DFT results

Task: estimate the a learned potential result for amorphous As27Ge18Ga14Te33.6Se7.4.
Answer: density 5.086 g/cm³, number density 33.37 atoms/nm³ and mean coordination 3.073

Q: What does r2SCAN+rVV10 give for SiAlBOxNy glass (Si:Al:B = 76:18:6, O:N = 54:46) (remark: a learned potential made the glass)?
A: The density is 2.781 g/cm³, the Young's modulus is 156 GPa, the mean coordination of the cations is 3.97, the mean bond length is 1.701 Å and the formation energy is -2.02 eV/atom.

Task: estimate the r2SCAN+rVV10 result for LaAlHfOxNy glass (La:Al:Hf = 51:28:21, O:N = 53:47) (remark: a learned potential made the glass).
Answer: density 6.337 g/cm³, Young's modulus 97.4 GPa, mean coordination of the cations 5.40, mean bond length 2.300 Å and formation energy -2.56 eV/atom

Task: estimate the r2SCAN+rVV10 result for amorphous La61Al29Ba10 oxide (remark: a learned potential made the glass).
Answer: density 5.435 g/cm³, Young's modulus 78.4 GPa, mean coordination of the cations 5.82, mean bond length 2.364 Å and formation energy -3.52 eV/atom

Task: estimate the r2SCAN+rVV10 result for BSiZrOxNy glass (B:Si:Zr = 44:42:14, O:N = 53:47) (remark: a learned potential made the glass).
Answer: density 2.886 g/cm³, Young's modulus 108 GPa, mean coordination of the cations 3.79, mean bond length 1.695 Å and formation energy -1.95 eV/atom

Q: What does r2SCAN+rVV10 give for Al0.66Hf0.21Si0.13O1.67 glass (remark: a learned potential made the glass)?
A: The density is 4.556 g/cm³, the Young's modulus is 132 GPa, the mean coordination of the cations is 4.84, the mean bond length is 1.869 Å and the formation energy is -3.28 eV/atom.

Task: estimate the r2SCAN+rVV10 result for amorphous Si71Ba29 oxide (remark: a learned potential made the glass).
Answer: density 3.463 g/cm³, Young's modulus 54.3 GPa, mean coordination of the cations 4.97, mean bond length 2.138 Å and formation energy -3.10 eV/atom

Q: What does r2SCAN give for amorphous Cu51N39Ti10 (remark: a learned potential made the glass)?
A: The density is 5.626 g/cm³, the mean coordination is 7.78, the mean bond length is 2.416 Å and the formation energy is 0.0360 eV/atom.

Task: estimate the r2SCAN+rVV10 result for SiBLaOxNy glass (Si:B:La = 67:27:6, O:N = 51:49) (remark: a learned potential made the glass).
Answer: density 2.795 g/cm³, Young's modulus 117 GPa, mean coordination of the cations 3.84, mean bond length 1.720 Å and formation energy -1.90 eV/atom

Task: estimate the r2SCAN+rVV10 result for Hf0.67Ti0.23Al0.1O1.95 glass (remark: a learned potential made the glass).
Answer: density 7.910 g/cm³, Young's modulus 157 GPa, mean coordination of the cations 6.23, mean bond length 2.061 Å and formation energy -3.59 eV/atom

Task: estimate the r2SCAN+rVV10 result for amorphous Sb17As13Te70 (remark: a learned potential made the glass).
Answer: density 5.739 g/cm³, Young's modulus 19.9 GPa, mean coordination 2.49, mean bond length 2.815 Å and formation energy 0.0738 eV/atom

Task: estimate the a learned potential result for Si0.49La0.37Al0.14O1.745 glass.
Answer: density 4.021 g/cm³, number density 68.64 atoms/nm³ and mean coordination of the cations 5.212